Computed values

- bare Ru(0001) vs. a-SiO2 (4.1 OH/nm²), initial uptake of MoCl5 after the inhibitor bis(dimethylamino)dimethylsilane (100 Pa; a full layer wherever it stays), partial pressure of the precursor: 10 Pa: transition-state theory on rev-vdW-DF2//r2SCAN+rVV10 (no better than guessing on published processes) (remark: this method missed its lab check on sticking probabilities; first steps on ideal surfaces, not a film's selectivity; one patch of a glass that a learned potential made; the slab has a lower form; this approach missed its lab check on selectivity; uptake on Ru(0001) is rough) log10(R_Ru(0001)/R_SiO2) for uptake at 250 °C 9.2